Calculated properties

We ran RPBE//r2SCAN+rVV10 on the etch step (*O)2SiF(OH) + HF(g) → (*O)SiF2(OH) + *OH (HF breaking the Si-O back bond) on α-quartz SiO2(0001) with 9.7 geminal silanols per nm² (1.44 nm² cell) (remark: r2SCAN+rVV10 missed its lab check on barriers) and found that its activation barrier relative to the adsorbed state is 1.73 eV, its energy of the transition state relative to the isolated reactants is 1.49 eV and its reverse barrier is 1.17 eV.

We ran transition-state theory with Eckart tunneling on PW6B95-D3(BJ)//ωB97X-D3(BJ) on SiH3N(CH3)2 + SiH4 → Si2H6 + HN(CH3)2 (silylation, gas phase) (remark: not checked against measurements) and found that its log10 k_HPL at 100 °C (k in cm³/molecule/s) is -37.1, its log10 k_HPL at 200 °C (k in cm³/molecule/s) is -31.9, its log10 k_HPL at 300 °C (k in cm³/molecule/s) is -28.5 and its log10 k_HPL at 400 °C (k in cm³/molecule/s) is -26.1.